{"compound": "MoN", "space_group": "P63/mmc", "system": "neutral Mo vacancy (site 1 of 2), 32-atom cell", "method": "DFT (LDA)", "density of states within about 0.4 eV of the Fermi level [states/eV per atom]": 0.399}
{"compound": "MoSiC2", "space_group": "P3m1, no. 156", "system": "substitutional gallium impurity at the silicon site (Ga_Si) (site 1 of 2), dopant: Ga, 12.5%", "method": "DFT (r2SCAN)", "density of states within about 0.4 eV of the Fermi level [states/eV per atom]": 0.382}
{"compound": "LiPtF6 (lithium platinum fluoride)", "space_group": "R-3, no. 148", "system": "neutral platinum-on-lithium antisite (Pt_Li), supercell of 32 atoms", "method": "DFT (PBE)", "density of states within about 0.4 eV of the Fermi level [states/eV per atom]": 0.548}
{"compound": "NbMo3Se8 (niobium molybdenum selenide)", "space_group": "Pmm2, no. 25", "system": "neutral vacancy on the molybdenum sublattice (V_Mo) (site 3 of 3), supercell of 24 atoms", "method": "r2SCAN+D3(BJ)", "density of states within about 0.4 eV of the Fermi level [states/eV per atom]": 0.588}
{"compound": "Fe2Cu4PtNi intermetallic", "space_group": "Amm2, no. 38", "method": "DFT (r2SCAN)", "density of states within about 0.4 eV of the Fermi level [states/eV per atom]": 0.586, "spin polarisation near the Fermi level [%]": -54.76, "largest spin moment on one atom [μB]": 3.213, "energy of mixing from Fe6PtNi and Cu6PtNi in the P-6m2 structure [meV/atom]": 26.36}
{"compound": "TiRhCoAl intermetallic", "space_group": "P4mm, no. 99", "method": "SCAN", "density of states within about 0.4 eV of the Fermi level [states/eV per atom]": 0.645}
{"compound": "ordered Hf0.2Zr0.8N", "space_group": "C2/m, no. 12", "system": "substitutional oxygen impurity at the nitrogen site (O_N) (site 1 of 3), substituted fraction x = 1/15", "method": "DFT (PBE)", "density of states within about 0.4 eV of the Fermi level [states/eV per atom]": 0.327}
{"compound": "HfMoSi (hafnium molybdenum silicide)", "space_group": "Pnma, no. 62", "method": "MS2", "density of states within about 0.4 eV of the Fermi level [states/eV per atom]": 0.407}
{"compound": "SrCuP", "space_group": "P63/mmc", "system": "Te substituting for P, 1 in 8", "method": "DFT (r2SCAN)", "remark": "doubtful", "density of states within about 0.4 eV of the Fermi level [states/eV per atom]": 0.203}
{"compound": "MnZn intermetallic", "space_group": "Pm-3m, no. 221", "lab value": "Mn0.50Zn0.50 (alloy, β1, CsCl type, Pm-3m): ordered moment = 3.4 μB (for Mn, canted, total Mn moment, neutron diffraction)", "method": "WC", "density of states within about 0.4 eV of the Fermi level [states/eV per atom]": 0.588, "spin polarisation near the Fermi level [%]": -40.19, "largest spin moment on one atom [μB]": 2.804}
{"compound": "ordered KBa1.5Ca1.5", "space_group": "R3m, no. 160", "method": "DFT (LDA)", "density of states within about 0.4 eV of the Fermi level [states/eV per atom]": 1.449}
{"compound": "Ta2NbC3", "space_group": "P-3m1", "system": "neutral Nb vacancy, 24-atom cell", "method": "r2SCAN+SOC", "density of states within about 0.4 eV of the Fermi level [states/eV per atom]": 0.265}
{"compound": "W2CuAl5 intermetallic", "space_group": "Cmmm, no. 65", "system": "substitutional chromium impurity at the tungsten site (Cr_W) (next to 12 Al), 25% Cr-doped, under +1.6% (110) epitaxial strain", "method": "BLYP", "density of states within about 0.4 eV of the Fermi level [states/eV per atom]": 0.268, "spin polarisation near the Fermi level [%]": 11.16, "net spin moment of the cell [μB]": 0.132, "largest spin moment on one atom [μB]": 0.218}
{"compound": "Si2GeC", "space_group": "P1", "system": "neutral C-on-Si antisite (site 4 of 6), 36-atom cell", "method": "MS2", "density of states within about 0.4 eV of the Fermi level [states/eV per atom]": 0.041}
{"compound": "Zr3CN", "space_group": "R-3, no. 148", "system": "substitutional hafnium impurity at the zirconium site (Hf_Zr), substituted fraction x = 1/18", "method": "DFT (PBE)", "density of states within about 0.4 eV of the Fermi level [states/eV per atom]": 0.594}
{"compound": "GaAs", "space_group": "P-3m1", "method": "DFT (r2SCAN)", "density of states within about 0.4 eV of the Fermi level [states/eV per atom]": 0.435}